Computed values

r²SCAN+rVV10 gives the reaction Hf-N-H* + Si2Cl6 → Hf-N-Si(SiCl3)Cl2* + HCl (next cycle's ligand exchange; following N-H* + HfCl4 → N-HfCl3* + HCl and then N-HfCl3* + NH3 → N-HfCl2(NH2)* + HCl and then N-HfCl2(NH2)* + NH3 → N-HfCl(NH2)2* + HCl and then N-HfCl(NH2)2* + NH3 → N-Hf(NH2)3* + HCl; the grafted Hf is bonded to one N and two NH2 of the surface; SiCl3 = trichlorosilyl) on β-phase Si$_3$N$_4$(0001) with surface group densities of 6.0 nm⁻² (NH$_2$) and 6.0 nm⁻² (NH) (1.50 nm² cell) a bond distance of the new Si-N bond in the product state of 1.65 Å.